{"compound": "Al/V co-substituted HfO2 (monoclinic, P21/c) with cation fractions of 9.38% and 9.38%, respectively", "system": "zero pressure, one Hf26Al3V3O64 SQS", "method": "HSE06 hybrid DFT", "remark": "not checked against measurements", "theoretical bandgap energy (counting any defect levels) [eV]": 3.62}
{"compound": "hydroxyl-terminated monoclinic HfO2(-111) with 2.3 terminal and 2.3 bridged OH per nm²", "system": "band of the wag of CH2 bonded to two C (mixed with the bend of CH bonded to two C and Ru; C-C stretch of CH bonded to two C and Ru; one mode per cell) at the reacting site after the step O-H* + Ru(EtCp)(dmpd) → O-Ru(EtCp)* + Hdmpd (dmpd = 2,4-dimethylpentadienyl), cell covering 1.3 square nanometres", "method": "rev-vdW-DF2", "remark": "not checked against measurements; the product may have lower forms", "I_IR per cell (E ⊥ surface) [km/mol]": 2.9}
{"compound": "reaction 1/2 [Al(N(CH3)2)3]2(g) + Ni(CH2CHCH2)2(g) → NiAl(s) + 3 CH3NCH2(g) + 2 C2H2(g) + 3/2 H2(g) + 2 CH3(g)", "method": "ωB97M(2) with measured sublimation enthalpies and rev-vdW-DF2's formation energy of the solid", "remark": "the same calculation in ωB97M-V missed its lab check", "Δ_rH(298 K) [eV]": 10.97}
{"compound": "the product complex of the gas-phase protolysis InCp + HCl → InCl + CpH", "system": "singlet", "method": "ωB97X-D3(BJ)", "In–C separation for the bond that undergoes scission in the reaction [angstrom]": 3.15, "Mayer bond index of the In-C bond that the reaction cleaves": 0.23, "H–Cl separation for the bond that undergoes scission in the reaction [angstrom]": 5.23, "Mayer bond index of the H-Cl bond that the reaction cleaves": 0.00, "d(In–Cl) for the bond formed by the reaction [angstrom]": 2.43, "indium-chlorine bond order from Mayer analysis for the bond that the reaction forms": 0.85}
{"compound": "SiH2Cl2* → SiH2Cl* + Cl* step on Si-terminated NbSi2(10-12) at a CH3 precoverage of 7.8 nm⁻²", "system": "1.53 nm² of surface per periodic cell", "method": "harmonic transition-state theory on rev-vdW-DF2", "remark": "this method missed its lab check on clean surfaces' barriers; the surface itself rearranges; the layer rearranges into a higher form than its reference, and a lower one may exist; may include a further rebuilding of the surface; any barrier to entering the layer is left out", "decadic logarithm of the reactive sticking coefficient at 300 °C in the absence of blocking by the layer": -10.5}
{"compound": "ruthenium metal", "space_group": "P63/mmc", "system": "under (0001)[2-1-10] shear, all other stress components relaxed", "method": "r2SCAN meta-GGA", "remark": "past the first instability in r2SCAN", "Ru–Ru distance for the most elongated Ru–Ru neighbor pair under 21% shear strain [angstrom]": 2.991}
{"compound": "incoming F atom adsorbed on Ir(111) with 3.9 N per nm² already on the surface", "system": "1.03 nm² of surface per periodic cell", "method": "optB88-vdW//rev-vdW-DF2", "remark": "the same calculation in rev-vdW-DF2 missed its lab check on clean surfaces", "surface binding energy of the adsorbate, E_b (negative if bound) [eV]": -3.61, "change in adsorption energy relative to the clean surface (positive = weaker binding) [eV]": 0.00}
{"compound": "clean TiN(100)", "system": "surface Ti atom (bonded to 5 N, and to C of the adsorbate; 0.1 Å above the adsorbate-free surface's top heavy atom; one of 2 alike) beside intact adsorbed C2H2, adsorption density 0.86 nm⁻²", "method": "RPBE ΔSCF on r2SCAN+rVV10 geometries", "remark": "its lab check passed, but had no case like this; its calibration, in a metal, may not carry over", "Ti 2p3/2 core-level binding energy relative to E_F (calibrated against one experimental peak) [eV]": 454.95}
{"compound": "hafnium orthosilicate", "space_group": "I41/amd", "system": "substitutional beryllium impurity at the hafnium site", "method": "DD-RSH-CAM", "maximum stable charge state [e]": 3, "lowest stable charge state [e]": -2}
{"compound": "Pca2_1 Hf0.5Zr0.5O2(001) ferroelectric capacitor with Si-terminated CoSi2(001) electrodes under short-circuit boundary conditions", "system": "8 cation planes thick, ordered alloy, fluorite-type CoSi2 strained to fit the film, abrupt single-domain model, polarization counted from cubic fluorite, with 1/2 O added and 1/2 H added for each outermost cation at its top interface, polarized toward the top interface", "method": "RPBE on r2SCAN+rVV10 geometries", "remark": "not checked against measurements; the electrode is strained by up to 5.1%; an electrode reconstructed; electrons in the film probably pin an interface's barrier", "ΔΦ_Bn (top interface, vs. stoichiometric interface) [eV]": -1.03}
{"compound": "solid Li4Rb4(OtBu)8", "system": "molecular lattice, space group P21, primitive-cell Z = 2", "method": "rev-vdW-DF2", "⟨Li–O⟩ [angstrom]": 1.894, "⟨Rb–O⟩ [angstrom]": 2.910, "average bridged Li–Li distance [angstrom]": 2.434, "mean bridged Li-Rb distance [Å]": 3.218, "average bridged Rb–Rb distance [angstrom]": 4.125, "shortest H···H contact between neighboring molecules [angstrom]": 2.17}
{"compound": "a Si dangling bond (backed by two Si and one O) with added O near the interface of HfO2/SiO2 on Si(001)", "system": "0.5 Å into the Si from interface 4, the lower (001) face of Si against SiO2", "method": "TASK", "remark": "one site in one model; one charge is only metastable; a lower structure may be missing; the passivant also bonds to other atoms; includes a wider rearrangement of the stack; the same calculation in HSE06 missed its lab check", "defect level (0/-1) above E_V of silicon [eV]": -0.27}
{"compound": "the reaction HfCp2Cl2* + H* → HfCp2Cl* + HCl* on Si-terminated HfSi(210) (axes b < c < a)", "method": "harmonic transition-state theory on RPBE//rev-vdW-DF2", "remark": "freeing the products takes more than this barrier; no saddle, and the path may rise further; a reactant or product has no intact minimum", "common logarithm of the rate constant of the forward reaction in s⁻¹ per site, at 200 °C and unit coverages": -3.3, "common logarithm of the rate constant of the forward reaction in s⁻¹ per site, at 300 °C and unit coverages": -0.4, "common logarithm of the rate constant of the forward reaction in s⁻¹ per site, at 400 °C and unit coverages": 1.7}
{"compound": "a regular As-As bond with added 2 F near the interface of Al2O3 on As-terminated GaAs(001)", "system": "1.0 Å into the GaAs from interface 1, the upper As-terminated (001) face of GaAs against Al2O3", "method": "HISS", "remark": "one site in one model; shallow levels aren't counted; the passivant doesn't stay bonded at the defect; the defect moves or rebonds away from this site", "thermodynamically stable charge state for all Fermi levels in the GaAs gap [e]": -2}
{"compound": "wurtzite aluminum nitride", "system": "defect pair of an aluminum vacancy defect and a substitutional zirconium impurity at the aluminum site, charge -1, spin 1/2, about C1 symmetry, nucleus: Al with 4 N at 1.86 to 1.89 Å, 1.89 Å from the atom with the most spin", "method": "r2SCAN on HSE06 geometries", "remark": "the isotropic part lacks core polarization", "²⁷Al Fermi contact coupling A_iso [MHz]": -25.6, "axial part b of the aluminum-27 hyperfine interaction (A∥ = A_iso + 2b) [MHz]": 0.99}
{"compound": "H interstitial in an amorphous Sn-Zn mixed oxide (Sn:Zn = 1:2 by moles of metal)", "system": "sample average", "method": "HSE06 (relaxed in HSE06)", "remark": "a learned potential made the glass; the activation energy is too high, to judge by measurements on In-Ga-Zn oxides", "migration energy for long-range transport measured from the global-minimum site, charge state +1 [eV]": 1.25}